rev-vdW-DF2//r2SCAN+rVV10 gives SiH4 on dried a-SiO2, free OH density 1.4 × 10¹⁴ cm⁻², with strained, exposed Si (coverage 0.69 per nm², reacted: split into SiH3 (on O) and H (on Si), 1 Si-H bond opened) (remark: the same calculation in r2SCAN+rVV10 missed its lab check; one small patch, and a learned potential made the glass; the surface is metastable, as it has a lower form; other products may be lower) an E_ads for reactive adsorption from the gas phase (negative if exothermic) of -1.40 eV. HSE06 on r2SCAN geometries predicts that an In atom (bonded to 6 O; 3.61 Å from the defect) at interstitial H (charge +1; as a hydroxyl; nearest metals In at 2.4 Å, In at 2.5 Å, In at 2.6 Å, In at 2.8 Å and In at 3.3 Å) in amorphous In-Zn-O with In:Zn = 5:1 (remark: such values missed their lab check, which had only other elements; a learned potential made the glass) has a ¹¹⁵In quadrupolar coupling constant C_Q of -105 MHz. r²SCAN predicts that an O atom (bonded to 1 In, 1 Ga and 1 Zn; 2.96 Å from the defect) at an O vacancy holding one H (charge -1; as H on metal; the missing O was bonded to 2 In and 1 Zn; nearest metals In at 2.0 Å, In at 2.1 Å, Zn at 2.7 Å, Zn at 3.5 Å and In at 3.6 Å) in low-density amorphous InGaZnO4 (5.53 g/cm³) (remark: not checked against measurements; a learned potential made the glass; it may ionize in a larger cell; metals trap two of the electrons, and in HSE06 such forms are almost never as stable as charge +1; without the cell's charged background, about 0.2 eV higher per unit of positive charge; with the core hole its sign may differ) has an initial-state O 1s core-level shift (CLS) from the mean O binding energy in the defect-free film of -0.15 eV and an initial-state ΔBE(O 1s) vs. the same atom without the defect of 0.12 eV. B3LYP-D4/C-PCM with no outer waters predicts that [AuBr(H2O)3]²⁺(aq) (singlet with a square-planar ligand arrangement) has an Au–Br bond length of 2.414 Å, a shortest Au–O(water) distance of 2.020 Å and a greatest gold–oxygen bond length to an aqua ligand of 2.099 Å. a mean-field microkinetic model on rev-vdW-DF2 (worse than guessing on published processes) predicts that thermal ALD of Ru on Ru(0001) from Ru(tmm)(CO)3, then O3 (doses: 10 Pa for 2 s then 100 Pa for 10 s, with 5 s purges, tmm: trimethylenemethane) (remark: this model missed its lab check; the model has no sink for the precursor's carbon, so any that stays limits growth; self-limited growth) has a net Ru growth per cycle at 100 °C of 2.5 atoms/nm², a net Ru growth per cycle at 200 °C of 3.8 atoms/nm² and a net Ru growth per cycle at 300 °C of 4.0 atoms/nm². r²SCAN gives fcc Ir(111) leads across roughly 5 Å of liquid-quenched TiN (mean of 3 small samples, listed from the bottom up, close-packed rows parallel, the two leads aligned) (remark: this method missed its lab check; a learned potential made the glass; the film has reacted with the leads) a rigid W_sep at the weakest rigid cut of 4.06 J/m2 and a W_sep (relaxed) at the weakest rigid cut of 3.06 J/m2. r2SCAN + spin-orbit coupling + Boltzmann transport with a constant relaxation time predicts that SrNi2As2 (I4/mmm) (crystal structure from r2SCAN) (remark: the same calculation in r2SCAN missed its lab check on Hall coefficients for a constant mean free path; so anisotropic that a polycrystal's value can lie far from the mean) has a weak-field ordinary Hall coefficient at 295 K with the magnetic field along the a axis of 1.28 ×10⁻¹⁰ m³/C, an initial slope dρ_H/dB of the ordinary Hall resistivity at 295 K for B ∥ c (negative if electron-like) of -1.27 ×10⁻¹⁰ m³/C and a direction-averaged ordinary low-field Hall coefficient R_H at 295 K (negative for electrons) of 0.432 ×10⁻¹⁰ m³/C. PBEsol ΔSCF on r2SCAN geometries predicts that an O atom (bonded to 1 Al at 1.85 Å and 3 Zr at 2.27 to 2.29 Å; bonded to the added Al; 4.4 Å into the monoclinic ZrO2(010) from the electrode's outer plane) at Al on Zr's site (3.4 Å into the monoclinic ZrO2(010) from the electrode's outer plane) in a stack of TiN(001)/m-ZrO2(010)/TiN(001) (+5.5 O/nm²) (remark: atoms' shifts narrowly missed their lab check; one small model of the interface; includes a wider rearrangement of the stack; atoms move off their sites) has an O 1s core-level shift relative to the same atom in the defect-free structure of 0.61 eV, an initial-state part of the defect-induced O 1s BE shift (same atom, with vs. without the defect) of 0.31 eV and a final-state contribution to the O 1s core-level shift relative to the same atom without the defect of 0.30 eV. B2GP-PLYP-D3(BJ)//ωB97X-D3(BJ) predicts that the reaction WCl(OH)(g) + e⁻ → WCl⁻(g) + OH(g) (remark: not checked against measurements; a ground state's spin is unsure) has a thermodynamic threshold (T = 0 K) of 3.72 eV. rev-vdW-DF2 predicts that the surface reaction AlH(CH3)Cl* → Al(CH3)Cl* + H* on the Al-terminated γ-TiAl(110) surface (remark: this method missed its lab check) has an activation energy (E_a) relative to the adsorbed reactant state of 0.03 eV and a transition-state energy relative to the gas-phase reactant of -1.76 eV. PBE0-D3(BJ)/SMD//B3LYP-D4 predicts that the Si-H oxidation step for SiGe in aqueous PAA (peracetic acid) modeled with the Si(GeH3)(SiH3)(OH)-H cluster (multistep oxidation in 1 M etchant with 3 extra explicit solvent waters) (remark: this method missed its lab check) has a complexation free energy at 25 °C (reactant complex minus separated reactants) of 14.4 kJ mol⁻¹, a G_rel of the 1st intermediate (adduct, T = 25 °C, referenced to separated reactants) of 69.3 kJ mol⁻¹, a relative free energy at 25 °C of the adduct formed as the second intermediate, with the sum of the isolated reactants set to zero of 39.4 kJ mol⁻¹, a Gibbs energy of the third transition state relative to the separated reactants (H-O forms, Si-H breaks, O-O breaks and 3 H transfers, 25 °C) of 86.1 kJ/mol and a product-complex free energy at 25 °C, referenced to the free reactants of -424.0 kJ mol⁻¹. r2SCAN + Boltzmann transport with a constant mean free path gives TaRhGe (Pnma) (DFT-r2SCAN optimised structure, b_0 < a_0 < c_0) (remark: not checked against measurements) a transverse ordinary magnetoresistance Δρ/ρ_0 (three-axis mean, B × mean free path = 100 T·nm) of 3.3 %, a transverse ordinary magnetoresistance Δρ/ρ_0 (three-axis mean, B × mean free path = 1000 T·nm) of 140 %, a relative resistivity change from orbital motion in a longitudinal magnetic field, averaged over three axes at Bℓ = 100 T nm of 1.2 % and a relative resistivity change from orbital motion in a longitudinal magnetic field, averaged over three axes at Bℓ = 1000 T nm of 22 %. scalar-relativistic MP2 gives an isolated neutral V–La atom pair (lowest-energy state found, zero impact parameter, as a function of c.m. collision energy) (remark: not checked against measurements; far from CCSD(T), as second order isn't enough) a r_min(E = 10 eV) of 1.519 Å and a r_min(E = 30 eV) of 1.340 Å. r2SCAN on HSE06 geometries predicts that Mn on Si's site in diamond cubic Si (Fd-3m) (charge -1, spin 2, about Cs symmetry, nucleus: Si with 3 Si at 2.33 to 2.36 Å and 1 Mn at 2.47 Å, 2.47 Å from the atom with the most spin) (remark: may be spin-contaminated) has a N↑ − N↓ in the atom's Voronoi cell of -0.152 electrons. PBE0-D3(BJ) predicts that the gas-phase reaction SiH2(NEt2)2 → SiH3(NEt2) + EtN=CHMe has an imaginary frequency of the transition state (absolute value) of 689 cm^-1, a r‡(C···H), breaking of 1.934 Å, a r‡(Si···N), breaking of 1.917 Å and a Si···H separation in the TS structure for the nascent bond of 1.697 Å. scalar-relativistic r2SCAN predicts that an isolated pair of neutral P and Kr atoms (lowest electronic state found, classical scattering by the repulsive part of the potential, by centre-of-mass energy) (remark: not checked against measurements) has a diffusion cross section at 100 eV of 3.95 Å², a diffusion cross section at 300 eV of 2.24 Å², a diffusion cross section at 1000 eV of 1.07 Å² and a diffusion cross section at 3000 eV of 0.502 Å². r2SCAN+rVV10 gives monoclinic P21/c Hf0.5Zr0.5O2 with 6.25% cation-site La doping and 1.56% of O sites vacant for charge compensation (in-plane cell vectors of the polar phase's (111) plane scaled by -3% biaxial strain, own orientation of lowest energy, one special quasi-random Hf15Zr15La2O63 cell) a V per cation of 34.24 Å^3 and a half the trace of the in-plane stress tensor (tensile positive) of -6.5 GPa. LDA on r2SCAN geometries predicts that slip by 1/6[11-2] on (111) in GaAs (F-43m) (in the glide set, with 10×10²⁰ free holes per cm³) (remark: not checked against measurements) has an unstable stacking fault energy γ_usf with relaxation only normal to the slip plane of 1104 mJ/m² and a generalised stacking fault energy at complete slip, with relaxation restricted to the normal direction of 48.9 mJ/m². ωB97X-D3(BJ) predicts that gaseous LaCl2(SH)⁺ (doublet, cation of: dichloro(sulfanyl)lanthanum) has an energy of zero-point vibrations of 0.292 eV, a lowest harmonic frequency of 44 cm^-1 and a max. harmonic vib. freq. of 2717 cm^-1. HISS gives H_i in a-In-Ga-Zn-O (In:Ga:Zn = 10:1:1) (sample #3 (177 atoms), Fermi level at the CBM, relative to ½H2) (remark: a learned potential made the glass; the activation energy is too high, to judge by measurements) an E_form,min + E_mig (long-range), charge +1 of 0.09 eV. PBEsol ΔSCF on r2SCAN+rVV10 geometries gives an O atom (bonded to H and O; donating an H bond to N) of intact adsorbed H2O2 on clean TiN(100) surface (surface coverage 0.86 nm⁻²) (remark: its lab check passed, but had no case like this; at best metastable, as a reacted form is lower) an O 1s BE (vs. E_F, one-point calibration to experiment) of 532.18 eV. harmonic transition-state theory on RPBE//rev-vdW-DF2 predicts that the elementary step H2O(ads) + I(ads) → HI(ads) + OH(ads) on the Si-terminated (10-12) surface of NbSi2 has a log10 of the forward rate constant in s⁻¹ at 200 °C, per site at unit coverages of 3.5, a log10 of the forward rate constant in s⁻¹ at 300 °C, per site at unit coverages of 4.9, a log10 of the forward rate constant in s⁻¹ at 400 °C, per site at unit coverages of 5.9 and a log10 of the backward rate constant in site⁻¹ s⁻¹ at 300 °C and unit coverages of 9.9. r2SCAN+rVV10 gives iPrOH adsorbed on hydroxylated rutile SnO2(110), with 4.7 terminal OH and 4.7 bridging OH per nm² (coverage 0.78 per nm², intact) (remark: not checked against measurements; depends on the slab's thickness) an adsorbate binding energy E_b (more negative = stronger binding) of -0.80 eV. ωB97M-V/C-PCM//B3LYP-D4 gives the aqueous cleavage of the Si-O bond of Si(OH)2(O⁻)-OSiH3 (a cluster model of SiO2 in an alkali) by HF with H3O⁺ (associative reaction path, 1 M etchant as a preformed complex, 3 added explicit waters) (remark: this method missed its lab check) a ΔG‡(25 °C, largest rise from reactants or any earlier minimum) of 37.3 kJ mol⁻¹ and a log10 of the Eyring rate constant per bond (s⁻¹) at 25 °C and 1 M preassociated etchant of 6.3.